Simulation summary

LuLi4Ag in #191
functional: r2SCAN+D3(BJ)+SOC
remark: doubtful: it includes the strain energy of another functional's geometry
LuAg5–LuLi5 mixing energy (C2/m endmembers as reference): -50.49 meV per atom